Formula & Space group & Method & Remark & Energy of mixing from IrGe and IrPb in the Pnma structure [meV/atom] \\
\hline
iridium lead germanide Ir₄Pb₃Ge & Pmm2 & DFT-LDA & doubtful: it includes the strain energy of another functional's geometry & 64.33 \\